Within band alignment (HSE06, as a correction to r2SCAN+rVV10), the (11-20) surface of CdGaSbS [R3m] is found to have a margin for making hydrogen at pH 7 by HSE06 of 0.02 eV, a margin for making oxygen at pH 7 by HSE06 of -0.28 eV and a limiting margin for splitting neutral water by HSE06 at the most stable face of -0.28 eV.

The (311) surface of GeSi7 [P-43m] was studied in band alignment (HSE06, as a correction to r2SCAN+rVV10), where its margin for making hydrogen at pH 7 by HSE06 equals -0.16 eV, its margin for making oxygen at pH 7 by HSE06 equals -0.12 eV and its limiting margin for splitting neutral water by HSE06 at the most stable face equals -0.16 eV.

Within band alignment (HSE06, as a correction to r2SCAN+rVV10), the (110) Sr2CaTi3O9 surface [P4/mmm] (remark: about 1.5 eV more on a face of like energy; the crystal distorts in a learned potential) is found to have a margin for making hydrogen at pH 7 by HSE06 of 0.22 eV.

the (0001) ScHCl2 surface [P6_3/mmc] was studied in band alignment (HSE06, as a correction to r2SCAN+rVV10), where its margin for making hydrogen at pH 7 by HSE06 equals 0.80 eV, its margin for making oxygen at pH 7 by HSE06 equals 2.13 eV and its limiting margin for splitting neutral water by HSE06 at the most stable face equals 0.80 eV.

the (110) Ruddlesden-Popper Ca3Ti2O7 surface (against: water) was studied in band alignment (HSE06, as a correction to r2SCAN+rVV10), where its margin for making hydrogen at pH 7 by HSE06 equals 1.21 eV, its margin for making oxygen at pH 7 by HSE06 equals 1.62 eV and its limiting margin for splitting neutral water by HSE06 equals 1.21 eV.

the (110) chalcopyrite AgAlTe2 surface was studied in band alignment (HSE06, as a correction to r2SCAN+rVV10), where its margin for making hydrogen at pH 7 by HSE06 equals 0.48 eV, its margin for making oxygen at pH 7 by HSE06 equals 0.41 eV and its limiting margin for splitting neutral water by HSE06 at the most stable face equals 0.41 eV.

The (010) surface of Cs2CdTe2 [Ibam] was studied in band alignment (HSE06, as a correction to r2SCAN+rVV10), where its margin for making hydrogen at pH 7 by HSE06 equals 2.99 eV, its margin for making oxygen at pH 7 by HSE06 equals -1.24 eV and its limiting margin for splitting neutral water by HSE06 at the most stable face equals -1.24 eV.

the (110) ordered ZnTe0.25Se0.75 surface [P-43m] was studied in band alignment (HSE06, as a correction to r2SCAN+rVV10), where its margin for making hydrogen at pH 7 by HSE06 equals 0.17 eV, its margin for making oxygen at pH 7 by HSE06 equals 0.77 eV and its limiting margin for splitting neutral water by HSE06 at the most stable face equals 0.17 eV.

Within band alignment (HSE06, as a correction to r2SCAN+rVV10), the (100) γ-CuI surface [F-43m] (remark: about 0.4 eV more on a face of like energy) is found to have a margin for making hydrogen at pH 7 by HSE06 of 0.77 eV.

Within band alignment (HSE06, as a correction to r2SCAN+rVV10), the (110) surface of Cd3ZnTe4 [I-42m] is found to have a margin for making hydrogen at pH 7 by HSE06 of 0.17 eV, a margin for making oxygen at pH 7 by HSE06 of 0.43 eV and a limiting margin for splitting neutral water by HSE06 at the most stable face of 0.17 eV.

Within band alignment (HSE06, as a correction to r2SCAN+rVV10), the (110) surface of Cu2ZnGeTeS3 [Cm] (against: water) (remark: from the mean of two unlike faces) is found to have a margin for making hydrogen at pH 7 by HSE06 of -0.09 eV, a margin for making oxygen at pH 7 by HSE06 of 0.03 eV and a limiting margin for splitting neutral water by HSE06 of -0.09 eV.

the (110) zinc blende GaAs surface was studied in band alignment (HSE06, as a correction to r2SCAN+rVV10), where its margin for making hydrogen at pH 7 by HSE06 equals 0.19 eV, its margin for making oxygen at pH 7 by HSE06 equals 0.03 eV and its limiting margin for splitting neutral water by HSE06 at the most stable face equals 0.03 eV.